formula  case  theory  remark  resonant phonon-scattering frequency [THz]
4H-SiC  Y at the C position, 4H, C k site, +3 charge state, off-center Y, resembling a vacancy–interstitial pair  r2SCAN + T-matrix  not checked against measurements; the defect's scattering is probably a little low; a weak resonance can come from the cell's size  3.8
cubic diamond (C)  interstitial Mg, uncharged  HSE06 (partly with r2SCAN force constants) + T-matrix  not checked against measurements; from a small supercell, whose images affect the defect strongly  8.7
2H-AlN  interstitial Mg, q = +2  PBEsol (partly with r2SCAN force constants) + T-matrix  not checked against measurements; the defect's scattering is probably a little low; a weak resonance can come from the cell's size  5.5
c-BN  interstitial Ni, uncharged  PBEsol (partly with r2SCAN force constants) + T-matrix  not checked against measurements; rough, as a distortion around the defect is nearly unstable  3.0